First-principles data

YPSe2Te2 [P-6m2]
functional: PBE+D3(BJ)
formation energy per atom: -0.5 eV per atom

InScTe2H2 [Pmm2]
functional: SevenNet-l3i5 (machine-learned potential)
remark: doubtful: it relaxed to a cell whose proportions differ from the given one's by over 8%
formation energy per atom: -0.4 eV per atom

pre-perovskite PbTiO3 [I4/m]
functional: DFT (PBE)
formation energy per atom: -2.3 eV per atom
experiment: PbTiO3 (P4mm): formation enthalpy -2.4765 eV/atom (298 K)

WNbS2Se2 [P-6m2]
functional: PBE+D3(BJ)
formation energy per atom: -0.9 eV per atom

In2NAs [Cm]
functional: DFT (PBEsol)
formation energy per atom: 0.1 eV per atom

gallium orthotantalate (GaTaO4) [P3121]
functional: TPSS
remark: doubtful: it includes the strain energy of another functional's geometry
formation energy per atom: -2.3 eV per atom

dichromium triselenide (Cr2Se3) [R-3]
functional: DFT (r2SCAN)
remark: doubtful: it includes the strain energy of another functional's geometry
formation energy per atom: -0.8 eV per atom
experiment: Cr2Se3 (γ): formation enthalpy -246.7 kJ/mol (298 K)

MoWS3Se [P3m1]
functional: r2SCAN+rVV10
remark: doubtful: it includes the strain energy of another functional's geometry
formation energy per atom: -0.9 eV per atom

Hg4S3Te [Cm]
functional: DFT (PBE)
formation energy per atom: -0.2 eV per atom

Ru2LaSi2 [I4/mmm]
functional: DFT (PBE)
formation energy per atom: -0.9 eV per atom

AlGaAsSb [P3m1]
functional: PET-MAD-S 1.6 (machine-learned potential)
formation energy per atom: -0.3 eV per atom

HfSn3S8 [P-4m2]
functional: SevenNet-0 (machine-learned potential)
formation energy per atom: -0.5 eV per atom

Ga2In4PAs5 [C2]
functional: DFT (r2SCAN)
remark: doubtful: it includes the strain energy of another functional's geometry
formation energy per atom: -0.4 eV per atom

WVO5 [I4mm]
functional: WC
formation energy per atom: -2.2 eV per atom

Sn2SbIn [Fm-3m]
functional: DFT (PBEsol)
remark: doubtful: it includes the strain energy of another functional's geometry
formation energy per atom: 0.1 eV per atom

B1 strontia
functional: SevenNet-l3i5+D3(BJ) (machine-learned potential)
formation energy per atom: -2.9 eV per atom
experiment: formation enthalpy -592 kJ/mol (NaCl type, 298 K)

KCuH3 [Pm-3m]
functional: PET-OMat-S (machine-learned potential)
formation energy per atom: 0.0 eV per atom

Sn4NbSc [I422]
functional: DFT (PBEsol)
formation energy per atom: -0.2 eV per atom

Ni3ISn2N [R3m]
functional: SevenNet-l3i5 (machine-learned potential)
remark: doubtful: it relaxed to a cell whose proportions differ from the given one's by over 8%
formation energy per atom: 0.0 eV per atom

Al3YO6 [R3]
functional: TPSS
remark: doubtful: it includes the strain energy of another functional's geometry
formation energy per atom: -3.2 eV per atom

sodium indium double tungstate (NaInW2O8) [P2/c], P2/c atomic arrangement with 0% mixed pairs
functional: DFT (PBEsol)
formation energy per atom: -2.1 eV per atom

Ga2Se2Te [R3m]
functional: MS2
remark: doubtful: it includes the strain energy of another functional's geometry
formation energy per atom: -0.3 eV per atom

VTi2CN2 [C2], C2 ordered phase
functional: DFT (r2SCAN)
remark: doubtful: it includes the strain energy of another functional's geometry
formation energy per atom: -1.5 eV per atom

ZrHfSr2O6 [P4/m]
functional: DFT (PBE)
formation energy per atom: -3.3 eV per atom